First-principles data

compound  space group  case  method  ideal tensile strength (ITS) [GPa]  strain at ultimate tensile strength (UTS) [%]
Rh3Zr2Hf  Immm  along: 0 0 1  r²SCAN+rVV10  18.0  20